Calculated properties

When tetragonal P42/nmc Hf0.5Zr0.5O2 with Y substituting 6.25% of the cation sites and charge-compensating vacancies on 1.56% of the O sites (on a (111) polar-phase template at +2% epitaxial strain, in its own energetically favored orientation, one Hf15Zr15Y2O63 quasirandom configuration) is calculated with r2SCAN+rVV10 (remark: the tetragonal cell is distorted, and is tetragonal only on average), the volumetric mass density is 7.956 g/cm^3 and the effective polar phonon wavenumber is 229 cm^-1.
We ran rev-vdW-DF2 on solid Ir(C5Me5)(C6H6) (4 formula units per primitive cell of the P-1 molecular crystal) and found that its mass per unit volume is 1.981 g/cm^3.